Simulation summary

Compound, Method, Energy relative to the P21/c phase [meV/atom]
t-hafnium dioxide, DFT-PBE, 54.49